ordered In0.5Al0.5N (space group R3m, rhombohedral), at p = 8 GPa | HSE06@PBE | theoretical min. direct gap: 2.056 eV [measured: In0.5Al0.5N (alloy, wurtzite, P63mc): optical gap = 2.56 eV (film, sputtered on sapphire, degenerate n-type 10^20-10^21 cm-3, Burstein-Moss shifted)]